r2SCAN gives Th2NAsO [P3m1, no. 156] (biaxially strained by +0.5% in the (0001) plane) a lowest optical phonon at the zone centre (negative if imaginary) of 90.30 cm⁻¹, a mean electronic relative permittivity of 8.590 and a long-wavelength refractive index (mean over directions) of 2.931.